DFT results

crystal, symmetry, theory, remark, "energy of mixing ΔE_mix (reference states: SbAgSe₂ and AsAgSe₂, both in space group R-3m) [meV atom⁻¹]"
SbAsAg₂Se₄, P2/m, HSE, doubtful: it includes the strain energy of another functional's geometry, 12.93
Sb₃AsAg₄Se₈, R-3m, LDA, doubtful: it includes the strain energy of another functional's geometry, 7.685
SbAs3Ag4Se8, R-3m, GGA-PBEsol, doubtful: the cell and its end members may not have kept one structure, 7.247